crystal & space group & case & expt. & functional & conduction band minimum below the vacuum level [eV] \\
\hline
BaAgScSe2S & Cmcm & (130) surface, ending in Ag over BaS, from the bulk band edges & - & DFT-r2SCAN & 3.0 \\
(101)-oriented Zn$_{2}$K$_{3}$F$_{7}$ surface & I4/mmm & top layer a half layer of F, then ZnF, F and K, from the bulk band edges & - & DFT-HSE06 & 1.3 \\
(110)-oriented NbTiAlO$_{6}$ surface & P4$_{2}$nm & top layer 3 O, then Al$_{2}$Ti$_{2}$Nb$_{2}$O$_{6}$, from the bulk band edges & - & DFT-r2SCAN & 5.2 \\
(112)-oriented AgBa$_{2}$F$_{8}$ surface & Immm & top layer F, then Ba, from the bulk band edges & - & DFT-HSE06 & 5.6 \\
(101)-oriented Al$_{2}$ZnGeN$_{4}$ surface & I$\bar{4}$2m & top layer a half layer of Zn, then N, from the bulk band edges & - & DFT-r2SCAN & 2.8 \\
Sr6CaSn(BO3)6 & R-3 & (31-42) surface, ending in Sr (out of Sr3B3O5) over O, half a plane of O, half a plane of O, Sr2B3O5 (out of Sr3B3O5) and O, from the bulk band edges & - & DFT-r2SCAN & 0.9 \\
(010)-oriented ordered Mg$_{0.25}$Zn$_{0.75}$O surface & Cm & top layer MgZn$_{3}$O$_{4}$, then MgZn$_{3}$O$_{4}$, from the bulk band edges & - & DFT-HSE06 & 3.7 \\
HfGeO4 & I41/a & (101) surface, ending in HfO over O, from the bulk band edges & - & DFT-HSE06 & 1.5 \\
(100)-oriented CaRbBr$_{3}$ surface & Pnma & top layer 2 Br, then Rb, from the bulk band edges & - & DFT-HSE06 & 2.2 \\
BaSr3O4 & Cmmm & (130) surface, ending in half a plane of BaSr over O, from the bulk band edges & - & DFT-r2SCAN & -0.3 \\
(01$\bar{1}$2)-oriented Mn$_{2}$Sr$_{3}$O$_{8}$ surface & R$\bar{3}$m & top layer O, then Sr, O and Mn, from the bulk band edges & - & DFT-HSE06 & 2.6 \\
(001)-oriented CuAu-ordered GaAs$_{0.5}$P$_{0.5}$ surface & - & top layer a half layer of Ga, then P, from the bulk band edges & - & DFT-r2SCAN & 3.4 \\
Ta9VO25 & I-4 & (120) surface, ending in O over O, O and O, from the bulk band edges & - & DFT-HSE06 & 4.8 \\
(21$\bar{3}$0)-oriented 2H-MnBaO$_{3}$ surface & P6$_{3}$/mmc & top layer O, then O, Ba and O, from the bulk band edges & - & r²SCAN+U & 3.1 \\
(101)-oriented InCu$_{2}$O$_{4}$ surface & I4$_{1}$/a & top layer O, then O and 3 Cu, from the bulk band edges & - & DFT-HSE06 & 6.5 \\
(120)-oriented ordered Ba$_{0.8}$Sr$_{0.2}$F$_{2}$ surface & I4/m & top layer Ba$_{4}$SrF$_{10}$, then Ba$_{4}$SrF$_{10}$, from the bulk band edges & - & DFT-r2SCAN & -0.2 \\
(011)-oriented CsNH$_{4}$O surface & P2$_{1}$/c & top layer H (out of NH$_{2}$O), then NHO (out of NH$_{2}$O) and CsH, from the bulk band edges & - & r²SCAN+rVV10 & -0.1 \\
(012)-oriented AgCs$_{2}$Cl$_{3}$ surface & Pnma & top layer Cs, then AgCl$_{2}$, Cs and Cl, from the bulk band edges & - & DFT-HSE06 & 1.6 \\
(010)-oriented InLa$_{3}$O$_{6}$ surface & Cmc2$_{1}$ & top layer 2 O, then O and 3 La, from the bulk band edges & - & DFT-r2SCAN & 2.9 \\
(11$\bar{1}$)-oriented ordered CdGeAs$_{0.5}$P$_{1.5}$ surface & C2 & top layer P, then CdGe, from the bulk band edges & - & DFT-HSE06 & 4.0 \\
mawbyite (PbFe$_{2}$As$_{2}$O$_{10}$H$_{2}$) & - & (20$\bar{1}$) surface, top layer O, then O, As, H and O, from the bulk band edges & - & DFT-HSE06 & 6.0 \\
half-Heusler ScPtSb & F-43m & (100) surface, ending in ScSb over Pt, from the bulk band edges & - & DFT-r2SCAN & 3.0 \\
(001)-oriented PbSe surface & Cmcm & top layer a half layer of PbSe, then PbSe, from the bulk band edges & PbSe (Fm-3m): electron affinity = 4.2 eV & r²SCAN+rVV10 & 3.8 \\
(0001)-oriented Ir$_{2}$SrP$_{2}$ surface & P3$_{2}$21 & top layer Ir, then P, from the bulk band edges & - & DFT-HSE06 & 3.7 \\
Ba2InIrO6 & C2/m & (001) surface, ending in half a plane of In over BaO, from the bulk band edges & - & DFT-r2SCAN & 4.0 \\
(10$\bar{1}$0)-oriented BeNaAs surface & P6$_{3}$/mmc & top layer a half layer of Na, then BeAs, from the bulk band edges & - & DFT-r2SCAN & 1.1 \\
(10$\bar{1}$)-oriented C$_{2}$H$_{20}$CuLi$_{2}$N$_{6}$O$_{22}$P$_{6}$ surface & P$\bar{1}$ & top layer O (out of HNO$_{2}$), then O (out of HP$_{2}$O$_{3}$), H (out of HO), H, O (out of HO), H, HP$_{2}$O$_{2}$ (out of HP$_{2}$O$_{3}$), HNO (out of HNO$_{2}$) and O, from the bulk band edges & - & r²SCAN+rVV10 & 4.7 \\
(001)-oriented Na(CH$_{4}$ON$_{2}$)Cl·H$_{2}$O surface & C2 & top layer H, then O, from the bulk band edges & - & DFT-HSE06 & 0.3 \\
(010)-oriented InYBa$_{2}$S$_{5}$ surface & Cmc2$_{1}$ & top layer S, then InS, from the bulk band edges & - & r²SCAN+rVV10 & 4.2 \\
Ag3AsS4 & Pmn21 & (010) surface, ending in 2 S over 2 Ag, from the bulk band edges & - & DFT-HSE06 & 4.7 \\
(101)-oriented BeMgTe$_{2}$ surface & I$\bar{4}$2d & top layer a half layer of Te, then Mg, from the bulk band edges & - & DFT-HSE06 & 3.1 \\
(10$\bar{1}$0)-oriented ordered Cd$_{0.5}$Zn$_{0.5}$Te surface & P3m1 & top layer CdTe, then ZnTe, from the bulk band edges & - & r²SCAN+rVV10 & 4.0 \\